Simulation summary

When WC-type ZrS is calculated with r²SCAN+rVV10, the mass per unit volume is 5.76 g/cc, the atomisation energy per atom is 6.43 eV per atom and the DOS(EF) is 0.07 per eV per atom.
When Mg2Hf5O12 in P1 is calculated with DFT (r2SCAN), the mass per unit volume is 8.72 g/cc, the E_hull (compound itself excluded from the hull) is 36 meV/atom and the atomisation energy per atom is 7.24 eV per atom.